First-principles data

ωB97M-V//r2SCAN+rVV10 gives the reaction O-AlCl2* + H2O + H2O → O-AlCl(OH)* + HCl + H2O (co-reactant's ligand exchange; following O-H* + AlCl3 → O-AlCl2* + HCl; the grafted Al is bonded to one O and one OH of the surface) on alpha-cristobalite SiO2 (101) surface, single silanol coverage 4.9 /nm² (slab model with a 1.63 nm² lateral cell) (remark: not checked against measurements) an adsorption energy of both molecules together, before reaction, negative if bound of -1.51 eV, an energy change on going from the separated reactants to the separated products of 0.13 eV, a reaction energy excluding product desorption (separated reactants to adsorbed products) of -0.54 eV and a total desorption energy of the two gaseous products of 0.67 eV.
r2SCAN+rVV10//rev-vdW-DF2 gives the reaction of adsorbed cyclo[CCH2CH2CCHCH2CH2CH] with adsorbed O to adsorbed cyclo[CCCH2CH2CCHCH2CH2] and OH on Ir(211) (remark: the same calculation in rev-vdW-DF2 missed its lab check; a much lower path may exist) an activation barrier with respect to the separately adsorbed reactants of 1.72 eV.
ωB97X-D3(BJ) predicts that gaseous MnO3⁻ (singlet, anion of: manganese trioxide) has an ω_1 (harmonic, 6 modes in ascending order) of 197 cm⁻¹, an ω_2 (harmonic, 6 modes in ascending order) of 359 cm⁻¹, an ω_3 (harmonic, 6 modes in ascending order) of 360 cm⁻¹, an ω_4 (harmonic, 6 modes in ascending order) of 981 cm⁻¹, an ω_5 (harmonic, 6 modes in ascending order) of 1034 cm⁻¹ and an ω_6 (harmonic, 6 modes in ascending order) of 1038 cm⁻¹.
HSE06 on r2SCAN geometries predicts that an In atom (neighbours O at 2.04, 2.05, 2.05 and 2.09 Å; nearest metal Zn at 3.24 Å; 4.51 Å from the defect) at an O vacancy (charge +1; the missing O was bonded to 1 In, 1 Ga and 2 Zn; nearest metals Ga at 1.7 Å, Zn at 2.3 Å, In at 2.4 Å, Zn at 2.5 Å and Zn at 3.3 Å) in amorphous In-Ga-Zn-O (In:Ga:Zn = 4:1:1) (remark: not checked against measurements; a learned potential made the glass; it may ionize in a larger cell; this method's Ga and In couplings were 30 to 70% too small in two measured radicals; the isotropic part lacks core polarization; this form is never the stable one in HSE06) has a ¹¹⁵In isotropic hyperfine coupling constant of 46.5 MHz, a principal ¹¹⁵In hyperfine coupling constant of least magnitude of 45.1 MHz, an intermediate-magnitude principal value of the ¹¹⁵In hyperfine tensor of 45.3 MHz and a ¹¹⁵In hyperfine interaction along the principal axis of strongest coupling of 49.2 MHz.
r2SCAN+rVV10 gives a free-standing (101) film of 8 cation layers cut from tetragonal (P42/nmc) Hf0.5Zr0.5O2 (indexed on a 3.6 × 3.6 × 5.2 Å cell, Hf and Zr in alternate planes, in-plane lattice relaxed, with areas as cut, bare) (remark: not checked against measurements) a mean Bader charge of the cations in cation layer 1 from the higher-vacuum-level face of 2.68 e, a mean Bader charge of the cations in cation layer 2 from the higher-vacuum-level face of 2.69 e, a mean Bader charge of the cations in cation layer 3 from the higher-vacuum-level face of 2.68 e, a mean Bader charge of the cations in cation layer 4 from the higher-vacuum-level face of 2.68 e, a mean Bader charge of the cations in cation layer 5 from the higher-vacuum-level face of 2.68 e and a mean Bader charge of the cations in cation layer 6 from the higher-vacuum-level face of 2.68 e.
RPBE on r2SCAN geometries gives the recoil ejection of P from the surface of pristine GaP(110) (P atom 0.01 Å below the topmost atom, with 3 P-Ga bonds to the surface, recoil along the outward surface normal, 1.25 nm² cell, 0 K) (remark: not checked against measurements) a rigid dissociation energy for loss of neutral P (no atoms relaxed) of 5.57 eV.
r2SCAN+rVV10 + transition-state theory with a kT/h prefactor predicts that the Si_2O≡Si• center near the interface in model 2 of HfO2/SiO2 on Si(001) (0.5 Å into the Si from interface 1, the upper (001) face of Si against SiO2, total charge 0, reaction: Si• + H2 → Si-H + H) (remark: one path at one site in one model; the released atom ends up bonded, not free; the same calculation in HSE06 missed its lab check) has a log10 of the zero-point-energy-corrected forward reaction frequency in Hz (s⁻¹) at 125 °C of 4.0, a log10 of the zero-point-energy-corrected forward reaction frequency in Hz (s⁻¹) at 400 °C of 7.8, a log10 of the ZPE-corrected reverse rate constant in s⁻¹ at 125 °C of -7.3 and a log10 of the ZPE-corrected reverse rate constant in s⁻¹ at 400 °C of 1.2.
BEEF-vdW on rev-vdW-DF2 geometries gives an ordered monolayer of the thiol C12H26S (R-SH → RS* + ½ H2, R = dodecyl) on pristine Cu(111) (Γ = 4.55 molecules nm⁻², 1/cell) (remark: this kind of calculation missed its lab check; without the metal adatoms that real thiolates bind; such changes were mostly too negative) an overlayer-induced change in work function ΔW of -0.93 eV.